DFT results

[r²SCAN] orthorhombic CuPbO2 (Imma): net spin moment = 0.0 μB/atom
[HSE06] tetragonal VSr3O5 (P4/ncc): formation energy = -2.9 eV per atom